Computed values

Q: What does transition-state theory on rev-vdW-DF2//r2SCAN+rVV10 give for the reaction Hf(NMe2)4 → C8H23HfN4* + H* (by C-H scission; Hf(NMe2)4 = tetrakis(dimethylamido)hafnium) at a full inhibitor layer of 3-hexyne (bound by hexyne → C6H9* + ½ H2; 3.2 per nm²) on bare Ru(0001) (1.57 nm² cell, gas at 10 Pa) (remark: not checked against measurements; a product has no bond to the surface, and might desorb; assumes that the H is carried off; with estimated vibrations)?
A: The log10 of net reaction events per site per second at 150 °C, disregarding competing reactions is -20.1, the log10 of net reaction events per site per second at 250 °C, disregarding competing reactions is -17.6 and the log10 of net reaction events per site per second at 350 °C, disregarding competing reactions is -15.8.

Task: estimate the transition-state theory on HSE06-D3(BJ)//r2SCAN+rVV10 result for the reaction [C2H3O2]* + Hf(MeCp)2Me2 → Me* + [C2H3O2]Hf(MeCp)2Me* (Hf(MeCp)2Me2 = dimethylbis(methylcyclopentadienyl)hafnium) at a full inhibitor layer of acetic acid (bound by AcOH + OH* → C2H3O2* + H2O; 6.7 per nm²) on amorphous HfO2 with 6.7 OH per nm² (1.19 nm² cell, gas at 10 Pa) (remark: not checked against measurements; from a constrained structure, not a true saddle; one patch of a glass that a learned potential made; other bonds change too; the product can fall back, so it assumes a further step that takes 1 s; with estimated vibrations).
Answer: log10 of net reaction events per site per second at 150 °C, disregarding competing reactions -27.2, log10 of net reaction events per site per second at 250 °C, disregarding competing reactions -25.1 and log10 of net reaction events per site per second at 350 °C, disregarding competing reactions -23.7

Q: What does transition-state theory on HSE06-D3(BJ)//r2SCAN+rVV10 give for the reaction Ru(tmm)(CO)3 → Ru(tmm)(CO)2* + CO (Ru(tmm)(CO)3 = tricarbonyl(trimethylenemethane)ruthenium) on amorphous Si3N4, surface groups: 4.3 NH2/nm² + 4.3 NH/nm² (surface cell area 1.16 nm², p = 10 Pa) (remark: r2SCAN+rVV10 missed its lab check on sticking probabilities; its edge-sharing tetrahedra may be unusually reactive; one patch of a glass that a learned potential made; the slab has a lower form)?
A: The log10 of net reaction events per site per second at 150 °C, disregarding competing reactions is -10.9, the log10 of net reaction events per site per second at 250 °C, disregarding competing reactions is -8.9, the log10 of net reaction events per site per second at 350 °C, disregarding competing reactions is -7.5 and the log10 of net reaction events per site per second at 450 °C, disregarding competing reactions is -6.4.

Q: What does transition-state theory on r2SCAN+rVV10 give for the reaction [C2H2N3]* + Ru(tmm)(CO)3 → [C2H2N3]Ru(tmm)(CO)2* + CO (Ru(tmm)(CO)3 = tricarbonyl(trimethylenemethane)ruthenium) at a full inhibitor layer of 1,2,4-triazole (bound by triazole + OH* → C2H2N3* + H2O; 3.4 per nm²) on amorphous SiO2 with 4.1 OH/nm² (surface cell area 1.45 nm², p = 10 Pa) (remark: not checked against measurements; an unconfirmed saddle; one patch of a glass that a learned potential made; the slab has a lower form; with estimated vibrations)?
A: The log10 of net reaction events per site per second at 150 °C, disregarding competing reactions is -17.0, the log10 of net reaction events per site per second at 250 °C, disregarding competing reactions is -14.1 and the log10 of net reaction events per site per second at 350 °C, disregarding competing reactions is -12.1.

Q: What does transition-state theory on rev-vdW-DF2//r2SCAN+rVV10 give for the reaction AlMe2(OiPr) → AlC5H13O(H)* (in which the surface's O-H bond parts, with what it took from the surface in brackets; AlMe2(OiPr) = isopropoxodimethylaluminium) on amorphous Al2O3 with 7.2 OH per nm² (1.11 nm² cell, gas at 10 Pa) (remark: this method missed its lab check on sticking probabilities; includes a surface proton's move; no saddle was found; one patch of a glass that a learned potential made; the product can fall back, so it assumes a further step that takes 1 s; the slab has a lower form)?
A: The log10 of net reaction events per site per second at 150 °C, disregarding competing reactions is 0.2, the log10 of net reaction events per site per second at 250 °C, disregarding competing reactions is 0.3, the log10 of net reaction events per site per second at 350 °C, disregarding competing reactions is 0.2 and the log10 of net reaction events per site per second at 450 °C, disregarding competing reactions is -1.5.

Q: What does transition-state theory on rev-vdW-DF2//r2SCAN+rVV10 give for the reaction HfCp2Cl2 → C10H9Cl2Hf* + H* (by C-H scission; HfCp2Cl2 = dichlorobis(cyclopentadienyl)hafnium) at a full inhibitor layer of bis(dimethylamino)dimethylsilane (bound by SiMe2(NMe2)2 → SiC4H12N* + C2H6N*; 1.3 per nm²) on bare tungsten(110) (surface cell area 1.48 nm², p = 10 Pa) (remark: not checked against measurements; assumes that the H is carried off; the inhibitors move aside, over an unknown barrier; with estimated vibrations)?
A: The log10 of net reaction events per site per second at 150 °C, disregarding competing reactions is -14.2, the log10 of net reaction events per site per second at 250 °C, disregarding competing reactions is -11.9 and the log10 of net reaction events per site per second at 350 °C, disregarding competing reactions is -10.2.